Calculated properties

Formula  Space group  Functional  Result
GaFeLiF<sub>6</sub>  P4<sub>2</sub>nm  r2SCAN+U shifted to the HSE06 gap  static refractive index n(0) 1.49; optical permittivity ε<sub>opt</sub> 2.21; real part of the complex refractive index at 589 nm 1.50; static electronic birefringence 0.019; double refraction for 589 nm light 0.019; Abbe no. 78
N<sub>6</sub>H<sub>15</sub>Ta<sub>2</sub>Cl<sub>7</sub>  Cmcm  r2SCAN+rVV10 shifted to the HSE06 gap  static refractive index n(0) 1.91; optical permittivity ε<sub>opt</sub> 3.63; real part of the complex refractive index at 589 nm 1.99; static electronic birefringence 0.084; double refraction for 589 nm light 0.134; Abbe no. 13
C<sub>30</sub>H<sub>30</sub>N<sub>4</sub>O<sub>8</sub>  P-1  r2SCAN+rVV10 shifted to the HSE06 gap  static refractive index n(0) 1.82; optical permittivity ε<sub>opt</sub> 3.30; real part of the complex refractive index at 589 nm 1.90; static electronic birefringence 0.479; double refraction for 589 nm light 0.574; direct absorption onset at α = 1 μm⁻¹ 2.50 eV
Y<sub>2</sub>CS  P6<sub>3</sub>/mmc  r2SCAN shifted to the HSE06 gap  static refractive index n(0) 3.27; optical permittivity ε<sub>opt</sub> 10.7; real part of the complex refractive index at 589 nm 3.15; static electronic birefringence 0.384; double refraction for 589 nm light 0.390; direct absorption onset at α = 1 μm⁻¹ 0.98 eV
CoS<sub>2</sub>O<sub>8</sub>  P1  r2SCAN+U shifted to the HSE06 gap  static refractive index n(0) 2.33; optical permittivity ε<sub>opt</sub> 5.45; real part of the complex refractive index at 589 nm 2.26; static electronic birefringence 0.539; double refraction for 589 nm light 0.990; direct absorption onset at α = 1 μm⁻¹ 1.14 eV
La3AsSe6  Cmc21  r2SCAN+rVV10 shifted to the HSE06 gap  static refractive index n(0) 2.71; optical permittivity ε<sub>opt</sub> 7.37; real part of the complex refractive index at 589 nm 3.13; static electronic birefringence 0.045; double refraction for 589 nm light 0.253; direct absorption onset at α = 1 μm⁻¹ 2.27 eV
YBS3  P21/c  r2SCAN shifted to the HSE06 gap  static refractive index n(0) 2.47; optical permittivity ε<sub>opt</sub> 6.09; real part of the complex refractive index at 589 nm 2.61; static electronic birefringence 0.105; double refraction for 589 nm light 0.128; Abbe no. 13
K2CrS3  C2/c  r2SCAN+rVV10 shifted to the HSE06 gap  static refractive index n(0) 2.47; optical permittivity ε<sub>opt</sub> 6.09; real part of the complex refractive index at 589 nm 2.70; static electronic birefringence 0.429; double refraction for 589 nm light 0.718; direct absorption onset at α = 1 μm⁻¹ 1.23 eV
ZnInGaTe4  I-4  r2SCAN shifted to the HSE06 gap + SOC  static refractive index n(0) 2.94; optical permittivity ε<sub>opt</sub> 8.64; real part of the complex refractive index at 589 nm 3.51; static electronic birefringence 0.010; double refraction for 589 nm light 0.035; direct absorption onset at α = 1 μm⁻¹ 1.73 eV
Tm<sub>2</sub>GeAt<sub>2</sub>  P-3m1  r2SCAN+rVV10 shifted to the HSE06 gap  static refractive index n(0) 3.28; optical permittivity ε<sub>opt</sub> 10.7; real part of the complex refractive index at 589 nm 3.04; static electronic birefringence 0.627; double refraction for 589 nm light 0.248; direct absorption onset at α = 1 μm⁻¹ 1.09 eV
GaMnCoO<sub>4</sub>  P4<sub>1</sub>22  r2SCAN+U shifted to the HSE06 gap  static refractive index n(0) 2.07; optical permittivity ε<sub>opt</sub> 4.31; real part of the complex refractive index at 589 nm 2.20; static electronic birefringence 0.184; double refraction for 589 nm light 0.249; direct absorption onset at α = 1 μm⁻¹ 2.28 eV
PuCa<sub>2</sub>K<sub>3</sub>O<sub>6</sub>  C2/m  r2SCAN shifted to the HSE06 gap  static refractive index n(0) 1.81; optical permittivity ε<sub>opt</sub> 3.28; real part of the complex refractive index at 589 nm 1.84; static electronic birefringence 0.060; double refraction for 589 nm light 0.067; Abbe no. 35
MnSb<sub>2</sub>F<sub>8</sub>  C2/m  r2SCAN+U+rVV10 shifted to the HSE06 gap  static refractive index n(0) 1.68; optical permittivity ε<sub>opt</sub> 2.81; real part of the complex refractive index at 589 nm 1.70; static electronic birefringence 0.069; double refraction for 589 nm light 0.075; Abbe no. 36
InCa<sub>2</sub>S<sub>4</sub>  P-1  r2SCAN shifted to the HSE06 gap  static refractive index n(0) 2.29; optical permittivity ε<sub>opt</sub> 5.25; real part of the complex refractive index at 589 nm 2.42; static electronic birefringence 0.042; double refraction for 589 nm light 0.044; direct absorption onset at α = 1 μm⁻¹ 2.83 eV
Bi<sub>4</sub>Ba<sub>6</sub>O  P4/mnc  r2SCAN+rVV10 shifted to the HSE06 gap  static refractive index n(0) 3.97; optical permittivity ε<sub>opt</sub> 15.7; real part of the complex refractive index at 589 nm 3.18; static electronic birefringence 0.666; double refraction for 589 nm light 0.541; direct absorption onset at α = 1 μm⁻¹ 0.40 eV
C16H12Br2N4O  Fdd2  r2SCAN+rVV10 shifted to the HSE06 gap  static refractive index n(0) 1.91; optical permittivity ε<sub>opt</sub> 3.65; real part of the complex refractive index at 589 nm 1.99; static electronic birefringence 0.351; double refraction for 589 nm light 0.407; Abbe no. 15